{"compound": "dissociation of cyclo[C(CH3)(SiI)CHCHCHCH]* into cyclo[C(CH3)(Si)CHCHCHCH]* and I* on Sc/Si-terminated ScSi(010) (c < a < b setting)", "method": "optB88-vdW//rev-vdW-DF2", "remark": "not checked against measurements", "energy of reaction with all species adsorbed separately [eV]": -2.54}
{"compound": "interstitial Ga near the interface of amorphous Al2O3 on amorphous InGaZn4O7", "system": "6.7 Å into the amorphous InGaZn4O7 from interface 2, bonded to 5 O at charge +3, Fermi level at the VBM of amorphous InGaZn4O7, against α-Ga", "method": "HISS", "remark": "one site in one model; includes a wider rearrangement of the stack; the defect moves or rebonds away from this site; not converged with the cell's size; a hybrid's energy for a metal is a doubtful reference; not checked against measurements", "ΔE_f, charge state +3 [eV]": -10.84}
{"compound": "quartz (silicon dioxide)", "space_group": "P3221", "system": "pair made of Zr substituting for Si and S substituting for O, charge -1, spin 1/2, about C1 symmetry, nucleus: Si with 3 O at 1.63 Å and 1 S at 2.02 Å, 3.37 Å from the atom with the most spin", "method": "HSE06", "integrated spin magnetization in the atom's Voronoi volume [electrons]": 0.052, "local p-channel spin population (PAW-sphere projection) [electrons]": 0.005, "atomic d spin population ρ_d (PAW sphere) [electrons]": 0.006}
{"compound": "bulk rutile (P42/mnm) GeO2", "method": "r2SCAN+rVV10", "remark": "not checked against measurements", "volume per cation [Å³]": 27.88}
{"compound": "Langmuir–Hinshelwood step RuH* + H* → Ru* + H2* on the Al/Ru-terminated (110) face of RuAl", "method": "rev-vdW-DF2", "remark": "this method puts whole depositions too far uphill", "energy of reaction with all species adsorbed separately [eV]": 0.14}
{"compound": "GaMe3 adsorbed on Si(100)-(2×1), with one Br on each dimer atom", "system": "coverage 0.85 per nm², reacted: split into GaC2H6Br (with Br from the surface, unbound) and CH3 (on Si), 1 Ga-C bond opened", "method": "rev-vdW-DF2//r2SCAN+rVV10", "remark": "not checked against measurements; other products may be lower", "reactive adsorption energy from the gas (negative if exothermic) [eV]": -1.25}
{"compound": "wurtzite Al0.67Sc0.33N(0001) film sandwiched between two Rh(111) electrodes under short-circuit boundary conditions", "system": "8 cation planes thick, ordered alloy with zigzag chains of the rarer cation, fcc Rh strained to fit the film, abrupt single-domain model, polarized from bottom to top, with one N moved from the film's outermost layer into the electrode at the bottom interface, one per 83 Å², neutral cell, planes counted from the interface that the polarization points away from", "method": "r2SCAN+rVV10", "remark": "not checked against measurements", "layer-resolved defect-induced band shift vs. E_F (cation layer 1) [eV]": -0.21, "layer-resolved defect-induced band shift vs. E_F (cation layer 2) [eV]": -0.09, "layer-resolved defect-induced band shift vs. E_F (cation layer 3) [eV]": -0.05, "layer-resolved defect-induced band shift vs. E_F (cation layer 4) [eV]": -0.05, "layer-resolved defect-induced band shift vs. E_F (cation layer 5) [eV]": -0.05, "layer-resolved defect-induced band shift vs. E_F (cation layer 6) [eV]": -0.04}
{"compound": "aqueous-phase [Zr(C8H4O4)(OH)2(H2O)3]", "system": "capped octahedral, singlet, ligand bound by 2 carboxyl O; ligand, in any protonation state: phthalate", "method": "ωB97M-V/SMD//B3LYP-D4 with 12 explicit outer waters", "net IAO charge on the outer-sphere waters [e]": 0.02}
{"compound": "Ga-O bond breaking by HF2⁻(aq) in Ga2O3 modeled as a GaCl2(H2O)-OGa(OH)2(H2O) cluster", "system": "alternative path (not the lowest found) with the incoming ligand adding to the metal first, 3 extra explicit waters, 1 M etchant", "method": "r2SCAN-D4/SMD//B3LYP-D4", "remark": "this method missed its lab check; the metal has fewer neighbors than in many solids, so may react far more easily than its film; the metal may hold too few waters; ωB97M-V's barriers on metals are below measured ones; forms with a further bridge, which can be much lower, were left out", "ΔG‡ at 25 °C (maximum rise in G from the reactants or any prior minimum) [kJ mol⁻¹]": 36.2}
{"compound": "galena (lead(II) sulfide)", "system": "Mo at an interstitial site", "method": "DD-RSH-CAM", "r_min(Mo–S), charge state q = +4 [Å]": 2.33, "r_min(Mo–S), charge state q = +3 [Å]": 2.43, "r_min(Mo–S), charge state q = +2 [Å]": 2.46, "r_min(Mo–S), charge state q = +1 [Å]": 2.47}
{"compound": "gallium(III) arsenide (GaAs)", "space_group": "F-43m", "system": "ordered alloy formed by replacing 1 out of every 8 Ga atoms with Cd, cell formula Ga7CdAs8, SG F-43m, charge 0, shear plane (111), shear direction [11-2], other σ_ij = 0", "method": "r2SCAN", "relative change in shear-plane spacing at 1.4% shear strain [%]": 0.0, "relative change in shear-plane spacing at 3.5% shear strain [%]": -0.1, "relative change in shear-plane spacing at 7% shear strain [%]": -0.1, "relative change in shear-plane spacing at 10.5% shear strain [%]": -0.1, "relative change in shear-plane spacing at 14% shear strain [%]": -0.2, "relative change in shear-plane spacing at 17.5% shear strain [%]": -0.2}
{"compound": "baddeleyite (zirconium dioxide)", "system": "pair made of Si substituting for Zr and Ge substituting for Zr, q = 0, point group C1", "method": "PBEsol at r2SCAN's lattice", "average distance between the defect Si atom and 4 neighboring O atoms [Å]": 1.681}
{"compound": "wurtzite GaN co-doped with Mg (4.17% of cation sites) and Ta (2.08% of cation sites)", "system": "stress-free, single Ga45Mg2TaN48 special quasirandom structure, collective polarization reversal through the hexagonal-BN-like intermediate", "method": "r2SCAN+rVV10", "mean anion displacement relative to the cations [Å]": 1.270, "path-averaged Z* per anion [e]": -2.97}
{"compound": "tantalum monocarbide (TaC)", "space_group": "Fm-3m", "system": "Re substituting for Ta, chemical potentials bounded by the elemental phases or spontaneous vacancy formation, competing compounds not considered", "method": "RPBE on r2SCAN geometries", "remark": "not checked against measurements", "solution energy of Re under Ta-rich conditions, relative to bulk Re [eV]": 1.94, "solution energy of Re under C-rich conditions, relative to bulk Re [eV]": 1.52}
{"compound": "bare cubic TaN(100), distorted", "system": "surface Ta atom (bonded to 4 N, and to O of the adsorbate; 0.1 Å below the adsorbate-free surface's top heavy atom) beside adsorbed atomic O, coverage 0.65 per nm²", "method": "r2SCAN ΔSCF on r2SCAN+rVV10 geometries", "remark": "its lab check passed, but had no case like this; the thin slab distorts; the surface is metastable, as it has a lower form; a lower magnetic state wasn't used; the slab is probably too thin, so it may be 0.4 eV off; its calibration, in a metal, may not carry over; a bond of the surface opens", "BE(Ta 4f7/2) relative to the Fermi edge with single-line experimental calibration [eV]": 24.19}
{"compound": "self-supported h-BN sheet one atomic layer thick", "system": "one impact of a neutral 5 eV O atom, incident along the normal, aimed at a point 0.1 Å from the highest B atom, on a line that passes 0.10 Å from B at the top and 1.38 Å from N at the top, slab at 0 K", "method": "r2SCAN molecular dynamics", "remark": "not checked against measurements; one trajectory, not a mean", "N_broken (slab bonds, final)": 0.00}